DFT results

crystal  space group  functional  D(E) averaged from about 0.2 eV below to about 0.2 eV above EF [states/eV per atom]  mean Fermi velocity ⟨vF⟩ [10⁵ m/s]
hcp elemental lithium  P63/mmc, #194  DFT (PBE)  0.492  7.642